| compound | space group | case | theory | remark | ionization energy [eV] | experiment |
|---|---|---|---|---|---|---|
| Pb3CdS4 | Imm2, #44 | (100) facet, 10.1 Å film | SG4 | - | 4.8 | - |
| zinc oxide | I4/m, #87 | (110) facet, 11.6 Å film | DFT-r2SCAN | - | 6.0 | ZnO (P63mc): ionisation energy 7.47 eV |
| BiF3 | Pnma | (100) surface, 13.0 Å film | vdW-DF3-opt1 | - | 7.7 | - |
| SrAuBi | F-43m, #216 | (110) facet, 7.5 Å film | DFT-PBEsol | - | 3.9 | - |
| ThCuAsO | P4/nmm, #129 | (100) facet, 3.9 Å film | DFT-HSE06 | - | 3.9 | - |
| Sr2TeBr2 | P-3m1 | (11-20) surface, 9.5 Å film | r2SCAN+rVV10 | - | 5.3 | - |
| LiPF6 | Fm-3m | (001) surface, 14.6 Å film | r2SCAN+D4 | - | 10.3 | - |
| LiBaP | P-6m2, #187 | (11-20) facet, 8.7 Å film | HISS | - | 3.0 | - |
| BaNiO2 | Cmcm, #63 | (100) facet, 5.6 Å film | DFT-HSE06 | - | 3.8 | - |
| titanium orthosilicate | P-421m, #113 | (001) facet, 11.4 Å film | revTPSS | - | 5.1 | - |
| ordered Sn0.2Ge0.8Te | Cm, #8 | (010) facet, 4.2 Å film | DFT-PBEsol | - | 4.4 | - |
| Hg2Zn2S3Te | P3m1 | (11-20) surface, 6.1 Å film | HISS | - | 6.2 | - |
| Cd2In2O5 | R3m | (11-20) surface, 5.3 Å film | DFT-PBEsol | - | 5.5 | - |
| InSnBr3 | R-3 | (10-11) surface, 12.8 Å film | DFT-r2SCAN | - | 5.5 | - |
| ZnBi2O6 | P-31m, #162 | (10-11) facet, 9.7 Å film | optPBE-vdW | - | 7.5 | - |
| RbHgTlCl6 | P312, #149 | (11-20) facet, 13.6 Å film | DFT-PBEsol | - | 7.4 | - |
| CoC4N2H4Cl2 | - | freestanding sheet | TASK | - | 4.9 | - |
| BaScCuSe3 | P21/m, #11 | (010) facet, 6.0 Å film | DFT-PBEsol | - | 4.3 | - |
| SrSiV2O8 | P-3 | (10-10) surface, 9.2 Å film | HISS | - | 10.2 | - |
| CaAs2 | Pnma, #62 | (010) facet, 3.8 Å film | DFT-HSE06 | - | 4.9 | - |
| AuGaS2 | Cc | (010) surface, 12.6 Å film | DFT-r2SCAN | - | 5.9 | - |
| BaAgSbSe3 | P21/m | (001) surface, 9.0 Å film | DFT-r2SCAN | - | 5.5 | - |
| In3GaTe2Se2 | Pm, #6 | freestanding sheet, 1 layer | r2SCAN+D3(BJ) | doubtful | 5.9 | - |
| SnGeO3 | P21/c, #14 | freestanding sheet, 2 layers | DFT-HSE06 | - | 6.4 | - |